Computed values

When O-site F in calcite-type GaBO3 is calculated with the study of a defect in HSE06 (with r2SCAN's lattice and size correction), the EC − ED of the dopant (HSE06) is 0.33 eV, the defect acceptor charge transition level (CTL) relative to EV from the HSE06 hybrid functional is 5.92 eV and the ionisation energy of the defect's deepest level with respect to the nearer band edge (HSE06) is 0.33 eV.
We ran the study of a defect in HSE06 (with r2SCAN's lattice and size correction) on F on O's site in beta-B2O3 in Cmc21 and found that its EC − ED of the dopant (HSE06) is 4.65 eV, its defect acceptor charge transition level (CTL) relative to EV from the HSE06 hybrid functional is 5.98 eV and its ionisation energy of the defect's deepest level with respect to the nearer band edge (HSE06) is 4.65 eV.
We ran the study of a defect in HSE06 (with r2SCAN's lattice and size correction) on Mo-site Tc in Y2Mo3O12 in C2/c, monoclinic and found that its EC − ED of the dopant (HSE06) is 2.05 eV, its defect acceptor charge transition level (CTL) relative to EV from the HSE06 hybrid functional is 3.69 eV and its ionisation energy of the defect's deepest level with respect to the nearer band edge (HSE06) is 2.05 eV.
When O-site F in Pb2LuTaO6 in P21/c, monoclinic is calculated with a hydrogen-like model (on r2SCAN+rVV10's band mass) (remark: a hydrogen-like estimate), the EC − ED of the dopant (HSE06) is 0.00 eV and the ionisation energy of the defect's deepest level with respect to the nearer band edge (HSE06) is 0.00 eV.
We ran the study of a defect in HSE06 (on r2SCAN's structures) on O-site F in PbBe2(PO4)2 in P21/c, monoclinic and found that its EC − ED of the dopant (HSE06) is 1.68 eV, its defect acceptor charge transition level (CTL) relative to EV from the HSE06 hybrid functional is 4.51 eV and its ionisation energy of the defect's deepest level with respect to the nearer band edge (HSE06) is 1.68 eV.
We ran the study of a defect in HSE06 (on r2SCAN's structures) on F on O's site in K2W2O7 in P21/c and found that its EC − ED of the dopant (HSE06) is 0.50 eV and its ionisation energy of the defect's deepest level with respect to the nearer band edge (HSE06) is 0.50 eV.
We ran the study of a defect in HSE06 (with r2SCAN's lattice and size correction) on O-site F in TaNbO5 in C2, monoclinic and found that its EC − ED of the dopant (HSE06) is 0.74 eV and its ionisation energy of the defect's deepest level with respect to the nearer band edge (HSE06) is 0.74 eV.
We ran the study of a defect in HSE06 (on r2SCAN+rVV10's structures) on Ag-site Cd in AgNO3 in Pbca, orthorhombic and found that its EC − ED of the dopant (HSE06) is 0.81 eV, its defect acceptor charge transition level (CTL) relative to EV from the HSE06 hybrid functional is 3.07 eV and its ionisation energy of the defect's deepest level with respect to the nearer band edge (HSE06) is 0.81 eV.
When Al-site Si in LaYAl2O6 in Pmn21, orthorhombic is calculated with the study of a defect in HSE06 (with r2SCAN's lattice and size correction), the EC − ED of the dopant (HSE06) is 0.09 eV, the defect acceptor charge transition level (CTL) relative to EV from the HSE06 hybrid functional is 6.28 eV and the ionisation energy of the defect's deepest level with respect to the nearer band edge (HSE06) is 0.09 eV.
When O-site F in RbPb4(AsO4)3 in P63, hexagonal is calculated with the study of a defect in HSE06 (on r2SCAN+rVV10's structures), the EC − ED of the dopant (HSE06) is 2.08 eV, the defect acceptor charge transition level (CTL) relative to EV from the HSE06 hybrid functional is 2.57 eV and the ionisation energy of the defect's deepest level with respect to the nearer band edge (HSE06) is 2.08 eV.
When O-site F in SrCaHf2O6 in Pmc21, orthorhombic is calculated with the study of a defect in HSE06 (with r2SCAN+rVV10's lattice and size correction), the EC − ED of the dopant (HSE06) is 0.08 eV, the defect acceptor charge transition level (CTL) relative to EV from the HSE06 hybrid functional is 5.95 eV and the ionisation energy of the defect's deepest level with respect to the nearer band edge (HSE06) is 0.08 eV.
We ran the study of a defect in HSE06 (on r2SCAN's structures) on O-site F in AcWO4Cl in C2/m, monoclinic and found that its EC − ED of the dopant (HSE06) is 1.70 eV, its defect acceptor charge transition level (CTL) relative to EV from the HSE06 hybrid functional is 4.02 eV and its ionisation energy of the defect's deepest level with respect to the nearer band edge (HSE06) is 1.70 eV.
When Ag-site Cd in scheelite-type AgReO4 is calculated with a hydrogen-like model (on r2SCAN+rVV10's band mass) (remark: a hydrogen-like estimate), the EC − ED of the dopant (HSE06) is 0.23 eV and the ionisation energy of the defect's deepest level with respect to the nearer band edge (HSE06) is 0.23 eV.
When Sc-site Zr in zircon-type ScAsO4 in I41/amd, tetragonal is calculated with the study of a defect in HSE06 (with r2SCAN+rVV10's lattice and size correction), the EC − ED of the dopant (HSE06) is 1.34 eV, the defect acceptor charge transition level (CTL) relative to EV from the HSE06 hybrid functional is 4.81 eV and the ionisation energy of the defect's deepest level with respect to the nearer band edge (HSE06) is 1.34 eV.
We ran the study of a defect in HSE06 (on r2SCAN's structures) on O-site F in Na3BO3 in P21/c, monoclinic and found that its EC − ED of the dopant (HSE06) is 0.73 eV, its defect acceptor charge transition level (CTL) relative to EV from the HSE06 hybrid functional is 4.15 eV and its ionisation energy of the defect's deepest level with respect to the nearer band edge (HSE06) is 0.73 eV.
We ran the study of a defect in HSE06 (on r2SCAN's structures) on O-site F in PbHf(BO3)2 in R-3, rhombohedral and found that its EC − ED of the dopant (HSE06) is 1.37 eV, its defect acceptor charge transition level (CTL) relative to EV from the HSE06 hybrid functional is 4.23 eV and its ionisation energy of the defect's deepest level with respect to the nearer band edge (HSE06) is 1.37 eV.